First-principles data

PBEsol predicts that HgZnSiS₄ [I4̄] has an E_f of -0.57 eV/atom. MACE-MPA-0+D3(BJ) (machine-learned potential) predicts that BaSrCuO₂Br [R3̄m] (2/2 superlattice) has an E_f of -2.22 eV/atom. PBEsol gives CoPdSbAs [Pmm2] an E_f of -0.28 eV/atom. LDA gives Ni₃Sn₂Sb₂ [Cm] (remark: doubtful: it includes the strain energy of another functional's geometry) an E_f of -0.26 eV/atom. PBEsol gives InAlGaN₃ [Pmm2] (1/1 superlattice) an E_f of -0.68 eV/atom. PET-OMat-S (machine-learned potential) predicts that Cu₂RhNiAl₄ [Pmm2] has an E_f of -0.54 eV/atom. LDA gives W₄S₄Se₃Te [Pm] (remark: doubtful: it includes the strain energy of another functional's geometry) an E_f of -0.72 eV/atom. PBEsol predicts that Ta₂NbN₃ [P6̄] has an E_f of -1.39 eV/atom.